Computed values

According to GGA-PBEsol, Ga3PAs2(100) (#31) (7.9 Å thick layer) has a γ_surf of 0.73 J/m².
According to GGA-PBE, face-centered cubic iridium(001) (7.7 Å thick layer) (remark: doubtful: it includes the strain energy of another functional's geometry) has a γ_surf of 2.99 J/m².
At the PET-OMat-S (machine-learned potential) level, GaAl4As3Sb2(11-20) (#160) (6.3 Å thick layer) shows a γ_surf of 0.59 J/m².
According to r²SCAN, the (010) surface of Pd7Se2 (P21/c) (5.3 Å film) (remark: doubtful: it includes the strain energy of another functional's geometry) has a γ_surf of 1.00 J/m².
At the PET-OMat-S (machine-learned potential) level, LiMnAs(100) (#129) (9.6 Å thick layer) (remark: not the ground state) shows a γ_surf of 0.71 J/m².
At the PET-OMat-S (machine-learned potential) level, LuZr(010) (#8) (6.6 Å thick layer) shows a γ_surf of 1.22 J/m².
According to WC, the (001) surface of rock-salt ZnO (Fm-3m) (10.7 Å film) (remark: doubtful: it includes the strain energy of another functional's geometry) has a γ_surf of 0.78 J/m².
At the GGA-PBE level, ScVC2(11-20) (#166) (4.6 Å thick layer) shows a γ_surf of 2.73 J/m².
At the PET-OMat-S (machine-learned potential) level, ReRu(10-10) (#166) (6.3 Å thick layer) shows a γ_surf of 2.90 J/m².
According to GGA-PBE, the (11-20) surface of AuCu (P-6m2) (8.6 Å film) has a γ_surf of 0.97 J/m².
According to GGA-PBEsol, WMo2N3(11-20) (#187) (4.3 Å thick layer) has a γ_surf of 2.35 J/m².
According to LDA, CoNiGe2(010) (#26) (11.9 Å thick layer) has a γ_surf of 2.32 J/m².
At the MACE-MPA-0 (machine-learned potential) level, TaNbN(11-20) (#156) (4.7 Å thick layer) shows a γ_surf of 2.38 J/m².
At the GGA-PBEsol level, the (10-10) surface of ZrN (P63/mmc) (8.2 Å film) shows a γ_surf of 2.36 J/m².
At the GGA-PBEsol level, the (11-20) surface of TaNbC2 (P-6m2) (7.4 Å film) shows a γ_surf of 2.54 J/m².
At the PET-OMat-S (machine-learned potential) level, iron palladium(10-10) (#194) (4.6 Å thick layer) shows a γ_surf of 1.52 J/m².